Calculated properties

Cu2ZnGeS4 (space group Aem2)
functional: r2SCAN meta-GGA
electron effective mass: 0.18 m0

MgSiO3 (magnesium metasilicate) (space group P21/c), (100) plane strained biaxially by +3%
functional: EV93
electron effective mass: 0.45 m0

Ba2NiF6 (space group P-3m1)
functional: DFT (PBEsol)
remark: doubtful
electron effective mass: 4.55 m0

tetragonal silicon(IV) sulfide (space group I-42d), 6 GPa
functional: HSE06 hybrid DFT
electron effective mass: 0.39 m0

PbMn2F6 (space group P-31m)
functional: WC
electron effective mass: 0.64 m0

BaHfSe3 (space group Amm2)
functional: TASK
electron effective mass: 0.26 m0

beta-dialuminium titanium pentaoxide
functional: r2SCAN meta-GGA
electron effective mass: 2.58 m0

CsY2TlS4 (space group P-6m2)
functional: SG4
electron effective mass: 0.73 m0